First-principles data

the gas-phase dissociative electron attachment e⁻ + Ru(MeCp)(NH2) → Ru(MeCp) + NH2⁻ by PBE0-D3(BJ)//ωB97X-D3(BJ) (remark: not checked against measurements) → thermochemical reaction threshold ΔE(0 K) 3.38 eV
gas-phase dissociative electron attachment e⁻ + TaMe3 → TaMe2⁻ + CH3 by PBE0-D3(BJ)//ωB97X-D3(BJ) (remark: not checked against measurements; a ground state's spin is unsure) → thermochemical reaction threshold ΔE(0 K) 2.67 eV
the gas-phase dissociative electron attachment e⁻ + Ir(C5Me5)(C2H4)2 → Ir(C5Me5)(C2H4)⁻ + C2H4 by B2GP-PLYP-D3(BJ)//ωB97X-D3(BJ) (remark: not checked against measurements) → thermochemical reaction threshold ΔE(0 K) 1.63 eV
the gas-phase dissociative ionization e⁻ + Ge(allyl)Cl3 → Ge(allyl)Cl2⁺ + Cl + 2 e⁻ by ωB97M-V//ωB97X-D3(BJ) (remark: not checked against measurements) → thermochemical reaction threshold ΔE(0 K) 11.47 eV
CHI⁺ + H + 2e⁻ channel in electron ionization of gaseous CH2I by PBE0-D3(BJ)//ωB97X-D3(BJ) (remark: not checked against measurements) → thermochemical reaction threshold ΔE(0 K) 13.02 eV
gas-phase dissociative ionization e⁻ + iPrOH → CH3CHOH + CH3⁺ + 2 e⁻, parent molecule: isopropanol by ωB97M-V//ωB97X-D3(BJ) → thermochemical reaction threshold ΔE(0 K) 13.39 eV
loss of Cl⁻ from AlHCl on gas-phase electron attachment to leave neutral AlH by PBE0-D3(BJ)//ωB97X-D3(BJ) (remark: not checked against measurements) → thermochemical reaction threshold ΔE(0 K) 0.25 eV
gas-phase dissociative ionization e⁻ + Fe(CO)3(CNMe) → Fe(CO)2(CNMe)⁺ + CO + 2 e⁻, CNMe: methyl isocyanide by ωB97M-V//ωB97X-D3(BJ) (remark: not checked against measurements; far from the other functionals; a ground state's spin is unsure) → thermochemical reaction threshold ΔE(0 K) 7.01 eV
EI fragmentation SnCl(OH)3 + e⁻ → [OH]⁺ + SnCl(OH)2 + 2e⁻ (gas phase) by ωB97M-V//ωB97X-D3(BJ) (remark: not checked against measurements) → thermochemical reaction threshold ΔE(0 K) 16.66 eV
Mo–I bond cleavage on electron attachment to gas-phase MoI giving I⁻ and neutral Mo by ωB97M-V//ωB97X-D3(BJ) (remark: not checked against measurements) → thermochemical reaction threshold ΔE(0 K) -0.35 eV
gas-phase dissociative electron attachment e⁻ + tBuCOOH → (CH3)3CCO⁻ + OH, parent molecule: pivalic acid by CCSD(T)//ωB97X-D3(BJ) (remark: not checked against measurements) → thermochemical reaction threshold ΔE(0 K) 4.08 eV
the gas-phase dissociative ionization e⁻ + ZrOBr2 → ZrOBr + Br⁺ + 2 e⁻ by CCSD(T)//ωB97X-D3(BJ) (remark: not checked against measurements) → thermochemical reaction threshold ΔE(0 K) 16.10 eV